Calculated properties

formula	space group	system	functional	remark	result
monoclinic ZrO2	P21/c	N interstitial defect, net spin 1 μB at charge -2 and 0 μB at charge -3	DD-r²SCAN	one charge is never the lowest (negative U)	mass-weighted lattice relaxation ΔQ between the -2 and -3 charge states 5.54 amu^½ Å; largest atom displacement on changing charge state, -2/-3 0.44 Å
rhombohedral Bi2Te3	R-3m	Ag on Bi's site, with the pure elements as reservoirs	r²SCAN+rVV10 with HSE06 band edges	not checked against measurements	defect formation energy with EF halfway between the VBM and CBM 0.93 eV; equilibrium charge state for a mid-gap Fermi level -2 e
monoclinic HfO2	P21/c	Ca on Hf's site next to W on Hf's site, charge -1, spin 1/2, about C1 symmetry, nucleus: Hf with 7 O at 2.04 to 2.23 Å, 3.41 Å from the atom with the most spin	r²SCAN on HSE06 geometries	hardly checked against measurements for such a metal; the isotropic part lacks core polarization	Hf-177 isotropic HFCC 25.5 MHz; ¹⁷⁷Hf dipolar HFC A_dip (A∥ = A_iso + 2A_dip) 0.71 MHz
MgZnSe2	P-4m2	interstitial Pd, an ordered alloy	DFT-HSE06	a lower state may be missing; this method missed its lab check on levels	zero-phonon energy for electron capture at a centre of charge +1 2.14 eV; relaxation energy for electron capture in charge state +1 0.89 eV; emission maximum assuming radiative electron capture by a center of charge +1 1.25 eV; photoluminescence linewidth at 300 K for recombination of a conduction-band electron with the defect in charge state +1 0.51 eV
tetragonal Ru-Al compound Ru2Al3	I4/mmm	isolated 0.65 nm thick (110) slab, 3 atomic layers	DFT-r2SCAN	not checked against measurements	formation energy per atom relative to the parent bulk crystal at 0 K 0.572 eV atom⁻¹; excess energy per unit nominal surface area at 0 K 2.21 J m⁻²
4H-SiC	-	native C interstitial paired with Al incorporated on the Si sublattice, in its lowest form at each charge	DFT-r2SCAN	not checked against measurements	minimum principal component of the elastic dipole tensor for q = 0 (positive = expansive) 11.6 eV; intermediate eigenvalue of the elastic dipole tensor in charge state 0 (positive for lattice expansion) 14.2 eV; elastic dipole tensor, max. principal value (q = 0, > 0 for expansion) 34.0 eV
(111) SrF2	-	reaction SrBr* + F* + SiBr4(g) → SrBr2* + SiFBr3(g) at a top Sr atom (originally bonded to 7 F), 1.29 nm² cell	r²SCAN+rVV10	not checked against measurements; a state may be metastable	ΔE of ligand uptake -0.71 eV
α-quartz SiO2(0001) (bare, siloxane-bridged surface, no silanols)	-	etch step (*O)3SiF + HF(g) + HF(g) → (*O)2SiF2 + *OH + HF(g) (HF breaking the Si-O back bond, with a second HF as the proton's relay; once the site has reacted with 1 HF), 1.44 nm² cell	r²SCAN+rVV10	this method missed its lab check on barriers	Ea (from the adsorbed state) 0.75 eV; transition-state energy relative to the separated reactants -0.03 eV; reverse barrier from the adsorbed products 0.21 eV
lone Pt adatom at a step of Ag(100) whose edge runs along a close-packed row	-	-	RPBE	the adatom is metastable, as it's lower once it enters or rearranges the surface	energy at the lower step edge relative to the terrace -0.262 eV
(111) face of bare iridium	-	ordered monolayer of the carboxylic acid C13H26O2 (R-COOH → RCOO* + ½ H2, R = dodecyl), 4.49 molecules per nm², 2 per cell	r²SCAN+rVV10 on rev-vdW-DF2 geometries	this kind of calculation missed its lab check; such changes were mostly too negative	coating-induced work function change -2.01 eV
gallium nitride (GaN)	-	Zn incorporated on the Ga sublattice paired with Al incorporated on the Ga sublattice, charge 0, spin 1/2, about C1 symmetry, nucleus: N with 3 Ga at 1.91 to 1.95 Å and 1 Zn at 1.98 Å, 3.34 Å from the atom with the most spin	DFT-HSE06	-	principal component of A(¹⁴N) with the smallest absolute value -0.96 MHz; ¹⁴N principal hyperfine coupling constant (middle by magnitude) -0.97 MHz; principal ¹⁴N hyperfine coupling constant of largest magnitude 7.50 MHz; part of the ¹⁴N hyperfine constant a_iso due to core-electron spin polarization -2.79 MHz
bare Al(111)	-	reaction WF6 → WF5* + F* (dissociative adsorption), 1.10 nm² cell	r²SCAN+rVV10	this method missed its lab check on barriers; a higher saddle may lie on the way; the saddle covers only a later part of the step	Ea from the adsorbed state 0.18 eV; transition-state energy relative to the separated reactants -1.42 eV; overall kinetic barrier (largest cumulative energy climb between any state and a later one) 0.18 eV
non-crystalline ZnSnO3	-	reaction Sn-O + NH3 → Sn-NH2 + H-O of one molecule with one Sn-O bond, at one 1.96 Å bond picked for a low transition state, with the attacked Sn bonded to 5 O, and the leaving O to 1 Sn and 2 Zn at angles of 110° and 112° to the bond	r²SCAN+rVV10	a learned potential made the glass; other bonds change too; rough, as the saddle's unstable mode wasn't resolved; the attacked bond doesn't fully break; includes a lasting rearrangement of the glass; a higher saddle may lie on the way	ZPE correction to the TS energy (relative to the gas-phase molecule and the empty glass) 0.08 eV
Ti 6-mer on Si(111) with a complete CH3 termination of one CH3 on every top Si atom	-	lowest form found, unreacted with the surface	DFT-PBEsol	the same calculation in r2SCAN+rVV10 missed its lab check; may include a change of the surface itself; includes a change of depth between the clusters; rests on an intact structure that is metastable against reacting with the surface	splitting energy into 4-atom + 2-atom adsorbed clusters 2.81 eV
cubic Os-Al compound OsAl	Pm-3m	Pt diffusing by the vacancy mechanism, on Os's site, paired with a vacancy of Os	RPBE on r²SCAN geometries	not checked against measurements; an upper bound; activation energies built on it missed their lab check	migration barrier in all three dimensions 2.92 eV; peak energy of the highest impurity–vacancy exchange step, measured from the most strongly bound impurity–vacancy pair 2.46 eV
amorphous GaZnO_x (Ga/Zn = 1/1)	-	Zn atom (neighbours O at 1.94, 1.96, 1.96 and 1.96 Å; nearest metal Ga at 3.11 Å; 3.59 Å from the defect) at an O vacancy (charge +2; the missing O was bonded to 2 Ga and 1 Zn; nearest metals Ga at 2.0 Å, Ga at 2.1 Å, Zn at 2.1 Å, Ga at 2.2 Å and Ga at 3.2 Å)	DFT-r2SCAN	such values missed their lab check; a learned potential made the glass; includes a lasting rearrangement of the glass	nuclear quadrupole coupling constant C_Q of ⁶⁷Zn -9.3 MHz; quadrupolar asymmetry parameter ηQ 0.54